Simulation summary

When a surface Zn atom (bonded to 3 O, and to N of the adsorbate; 1.2 Å below the adsorbate-free surface's top heavy atom) beside the adsorbed product of the step O-H* + SnMe(NMe2)3 → O-SnMe(NMe2)2* + HNMe2 on hydroxylated wurtzite ZnO(0001), with 5.6 bridging OH per nm² (coverage 0.92 per nm²) is calculated with HSE06 ΔSCF on r²SCAN+rVV10 geometries (remark: its lab check passed, but had no case like this; the slab has an unscreened polarization field; the slab's own field lowers the top's lines by roughly 0.2 eV against the substrate's; the product may have lower forms), the E<sub>B</sub>(Zn 2p3/2) − E<sub>B</sub>(substrate Zn 2p3/2) is 0.13 eV.